Calculated properties

crystal & space group & system & method & remark & result \\
\hline
AlN(10-10) passivated with one NH2 group on every outermost Al and one H atom on every outermost N & - & band of the N-H stretch of hydrogen-bonded NH bonded to three Al (one mode per cell) at the reacting site after the step N-H* + N-Hf(NH2)3* → (N)2Hf(NH2)2* + NH3 (earlier: HfCl4 binds at N-H and loses Cl as HCl, then NH3 replaces the grafted group's Cl with NH2, releasing HCl (three times)), in-plane cell area of 0.9 nm² & rev-vdW-DF2 & not checked against measurements; the product may have lower forms & IR intensity per cell with the field normal to the surface 29 km/mol \\
amorphous phase of Nb2O5 & - & reaction Nb-O + H2 → Nb-H + H-O of one molecule with one Nb-O bond, at a typical Nb–O–Nb linkage of 139°, breaking bond 1.89 Å, target Nb bonded to 7 O, leaving O to 2 Nb & PBE0-D3(BJ) on r2SCAN+rVV10 geometries & a learned potential made the glass; reducing the cations instead may be far more favourable; the attacked bond doesn't fully break & calculated transition-state band gap at Γ 4.54 eV; calculated product-state energy gap of the cell at the Gamma point 3.94 eV \\
molybdenum monocarbide & P-6m2, No. 187 & Fe-on-Mo substitution & optB86b-vdW on r2SCAN geometries & not checked against measurements & Fe impurity formation energy, referenced to bulk Fe and bulk Mo 1.66 eV \\
interstitial oxygen near the SiO2/Si(111) heterointerface & - & 9.0 Å into the Si from interface 2, bonded to 2 Si at charge 0, Fermi level at the VBM of Si, against O2 molecules & HISS & one site in one model; not checked against measurements & E_f (q = 0) -2.88 eV \\
pristine ruthenium (0001) substrate & - & N atom (bonded to C and W, and to 2 Ru of the surface) of intact adsorbed W(NtBu)2(NMe2)2, surface concentration Γ = 0.63 nm⁻² & PBEsol ΔSCF on r2SCAN+rVV10 geometries & its lab check passed, but had no case like this; partly dissociated, with a bond stretched by over 18%; at best metastable, as a reacted form is lower & N 1s core-level binding energy (CLBE, Fermi-level reference, aligned to one measured peak) 397.40 eV \\
Ca/Hf co-substituted Al0.67Sc0.33N in the layered hexagonal phase, kept flat, with cation-site fractions of 8.33% and 8.33%, respectively & - & stress-free, Al24Sc16Hf4Ca4N48 SQS supercell, one configuration & DFT (r2SCAN) & not checked against measurements & relative energy with respect to the wurtzite phase 61.5 meV per formula unit \\
MgZn3Se4 & P-43m & Al on Zn's site, an ordered alloy & hybrid DFT (HSE06) & - & d_min(Al–Se), q = +1 2.41 Å; off-center displacement of Al (charge state +1) 0.01 Å \\
a-In–Ga–Zn–O with cation ratio In:Ga:Zn = 3:1:2 & - & O atom (bonded to 1 In, 1 Ga and 2 Zn; 2.49 Å from the defect) at an O vacancy holding one H (charge -1; as H on metal; the missing O was bonded to 3 In; nearest metals In at 1.9 Å, In at 2.2 Å, In at 2.2 Å, Zn at 3.5 Å and Zn at 3.5 Å) & DFT (r2SCAN) & not checked against measurements; a learned potential made the glass; it may ionize in a larger cell; metals trap two of the electrons, and in HSE06 such forms are almost never as stable as charge +1; includes a lasting rearrangement of the glass; without the cell's charged background, about 0.2 eV higher per unit of positive charge; with the core hole its sign may differ & initial-state chemical shift of the O 1s binding energy from its mean in the defect-free film 0.81 eV; initial-state contribution to the O 1s binding energy shift, referenced to the same atom with no defect present 0.15 eV \\
m-hafnium oxide & - & Tc-on-Hf substitution, charge 0, spin 3/2, about C1 symmetry, nucleus: Hf with 7 O at 2.04 to 2.22 Å, 3.17 Å from the atom with the most spin & r2SCAN on HSE06 geometries & - & ∫(ρ↑ − ρ↓) dV over the atom's Voronoi cell 0.004 electrons \\
amorphous Ta2O5 surface with OH at an areal density of 4.7 nm⁻² & - & adsorbed product of the step O-Ta(NtBu)(NEt2)2* + H2O → O-Ta(NtBu)(NEt2)(OH)* + HNEt2 (earlier: Ta(NtBu)(NEt2)3 binds at O-H and loses NEt2 as HNEt2), surface concentration Γ = 0.79 nm⁻² & r2SCAN on r2SCAN+rVV10 geometries & one small patch, and a learned potential made the glass; the surface is metastable, as it has a lower form; the product may have lower forms & adsorption-induced vacuum level shift ΔE_vac (relative to the surface without adsorbate) -0.16 eV \\
rhombohedral bismuth telluride & R-3m, No. 166 & Ti-on-Bi substitution & G0W0@r2SCAN + r2SCAN+rVV10 relaxation energies & spin-orbit coupling matters here, and is left out; less sure for a partly filled d or f shell; not converged with the cell's size; not checked against measurements & transition level ε(0/+1) measured from the VBM 0.69 eV \\
beta-silicon nitride & P63/m, No. 176 & vanadium-on-Si substitution, charge 0, spin 1/2, about Cs symmetry, nucleus: V with 4 N at 1.84 to 1.87 Å, part of the defect and with the most spin & DD-PBE0 on HSE06 geometries & transition-metal guests' couplings missed their lab check; the orbital term is left out, and may be large & dipolar ⁵¹V hyperfine coupling T (A∥ = a_iso + 2T) 98.9 MHz \\
SiH3N(CH3)2* dissociation to SiH2N(CH3)2* + H* on the (111) face of Si-terminated NiSi2 carrying 7.8 CO per nm² & - & in-plane cell area 1.15 nm² & rev-vdW-DF2 & this method missed its lab check on clean surfaces' barriers; the surface itself rearranges; an adsorbed state may be short-lived; the layer has a lower arrangement that the search missed; the layer is metastable & Ea from the adsorbed reactant 0.82 eV \\
amorphous In-Ga-Zn oxide (In:Ga:Zn = 4:1:1) & - & O atom (bonded to 1 In, 1 Ga and 1 Zn; 3.25 Å from the defect) at an O vacancy holding one H (charge +1; as H on metal; the missing O was bonded to 2 In, 1 Ga and 1 Zn; nearest metals Ga at 1.6 Å, Zn at 2.1 Å, In at 2.4 Å, In at 2.5 Å and Ga at 3.2 Å) & DFT (r2SCAN) & such values missed their lab check; a learned potential made the glass & ¹⁷O C_Q 5.18 MHz; EFG asymmetry parameter η 0.51 \\
bare hexagonal La2O3(0001) & - & C atom (bonded to H and 2 C, and to La of the surface) of intact adsorbed acetylacetone (enol), coverage 0.83 per nm² & r2SCAN ΔSCF on r2SCAN+rVV10 geometries & not checked against measurements; at best metastable, as a reacted form is lower; a little less sure, as it converged slowly & C 1s BE shift (ref. C bound to H and 2 C in Hacac vapor) -1.92 eV; final-state (screening) part of the C 1s shift (relative to C bonded to H and 2 C in gaseous Hacac) -1.43 eV \\
W(110)/Al0.67Sc0.33N(0001)/Mo(110) capacitor, listed top to bottom, with wurtzite Al0.67Sc0.33N, short-circuited & - & 8 cation planes thick, ordered alloy with zigzag chains of the rarer cation, bcc Mo and bcc W strained to fit the film, abrupt single-domain model, at the top electrode & PBEsol with a finer k-mesh on r2SCAN+rVV10 geometries & the same calculation in r2SCAN+rVV10 missed its lab check; includes any change in the interface's bonding & electron barrier change ΔΦn upon polarization switching (away from the electrode minus toward it) -0.49 eV \\